Calculated properties

formula	space group	case	functional	remark	result
gas-phase Pt(acac)2 + O -> Pt(CH₃C(O)CHC(CH₂)O)(acac) + OH	-	acac: acetylacetonate	ωB97M-V//ωB97X-D3(BJ)	this method missed its lab check on transition metals' reaction enthalpies	Δ_rH(298 K) -34.4 kJ mol⁻¹; Gibbs free energy of reaction at 100 °C and 1 bar -46.2 kJ mol⁻¹; Gibbs free energy of reaction at 200 °C and 1 bar -49.9 kJ mol⁻¹; Gibbs free energy of reaction at 300 °C and 1 bar -53.7 kJ mol⁻¹; Gibbs free energy of reaction at 400 °C and 1 bar -57.6 kJ mol⁻¹
BPSG oxide with atomic ratios B/Si = 3/14 and P/Si = 2/14 (simulation cell Si₂₈B₆P₄O₇₅)	-	reaction P=O + H2 → P(H)-OH of one molecule with one P=O bond, at one 1.45 Å bond picked as typical, with the attacked P bonded to O at 1.45, O at 1.57, O at 1.57 and O at 1.58 Å, and the double bond's O to 1 P, at the transition state	r2SCAN+rVV10	the glass is a bond-switching model	partial charge of the attacked phosphorus from Bader analysis 3.67 e; Bader charge of the double-bond O -1.40 e; q_Bader(attacking H of the molecule) -0.45 e; AIM charge on the hydrogen atom being transferred 0.48 e
ordered ZnSe₀.₂₅S₀.₇₅	P-43m	Ag_Zn center, ordered alloy	DD-RSH-CAM	a charge may not be stable; less sure for a partly filled d or f shell; a lower state may be missing; this method missed its lab check	trap level E_t − E_v (+/0) 0.17 eV; trap depth E_c − E_t (+/0) 3.54 eV; trap level E_t − E_v (0/−) 0.95 eV; trap depth E_c − E_t (0/−) 2.76 eV
the gas-phase oxidative addition Cu(hfac) + NH3 → CuH(hfac)(NH2)	-	hfac: hexafluoroacetylacetonate	PBE0-D3(BJ) on a saddle from the learned potential OrbMol-v2	not checked against measurements; DFT didn't confirm this saddle	triplet transition-state electronic energy versus separated reactants 294.8 kJ mol⁻¹
amorphous In-Ga oxide (In:Ga = 1:2)	-	H atom (neighbours Ga at 1.53 Å (which has 3 O), Ga at 1.89 Å (4 O); nearest O at 2.31 and 2.39 Å) at interstitial H (charge -1; as H on metal; nearest metals Ga at 1.5 Å, Ga at 1.9 Å, Ga at 2.8 Å, In at 3.0 Å and Ga at 3.1 Å)	HSE06 on r2SCAN geometries	such values missed their lab check, which had only other elements; a learned potential made the glass; usually not the lowest form at this charge	²H quadrupole coupling constant C_Q 0.096 MHz; quadrupolar asymmetry parameter η_Q 0.23
TiN(111) surface with a complete O layer in place of the next N layer and H on a third of the O atoms	-	band of the antisymmetric Mo-O stretch of O bonded to Mo (one mode per cell) at the reacting site after the step O-H* + MoO2Cl2 → O-MoO2Cl* + HCl, simulation cell of 0.9 nm²	r2SCAN+rVV10	an idealized termination; the product may have lower forms	avg. bond length (stretching bonds) 1.703 Å; bond-parallel Cartesian force constant k_∥ between the two bonded atoms 45.4 eV/Å²
gas-phase insertion reaction of SiCl₂ with Si(CH₃)₄ giving CH₃Si(CH₃)₂SiCl₂CH₃	-	-	transition-state theory with Eckart tunneling on PBE0-D3(BJ)//ωB97X-D3(BJ)	the same calculation in ωB97M-V missed its lab check on rates; may be far slower at low pressure	log10 k_HPL at 100 °C (k in cm³/molecule/s) -27.4; log10 k_HPL at 200 °C (k in cm³/molecule/s) -24.8; log10 k_HPL at 300 °C (k in cm³/molecule/s) -23.0; log10 k_HPL at 400 °C (k in cm³/molecule/s) -21.8
HfC	Fm-3m	in tension along [111], other stresses relaxed	r²SCAN	past the first instability in r2SCAN	ε_trans along [1-10] at ε_axial = +17.5% -2.3 %; ε_trans along [1-10] at ε_axial = +20% -2.6 %; ε_trans along [1-10] at ε_axial = +22.5% -2.9 %; ε_trans along [1-10] at ε_axial = +25% -3.2 %; ε_trans along [1-10] at ε_axial = +27.5% -3.4 %; ε_trans along [1-10] at ε_axial = +30% -3.7 %